DFT results

r²SCAN+rVV10 predicts that t-phase HfO$_{2}$ (space group P42/nmc) (in-plane lattice fixed to the polar phase's (011) plane at 0% biaxial strain, most stable orientation of this phase) has a mean Bader charge of Hf of 2.74 e and a mean Bader charge of O of -1.37 e.
r²SCAN+rVV10 predicts that polar orthorhombic Hf$_{0.5}$Zr$_{0.5}$O$_{2}$ (space group Pca2₁) ((111) film, +2% biaxial strain, one Hf$_{16}$Zr$_{16}$O$_{64}$ SQS) has a mean Bader charge of Hf of 2.74 e, a mean Bader charge of Zr of 2.69 e and a mean Bader charge of O of -1.36 e.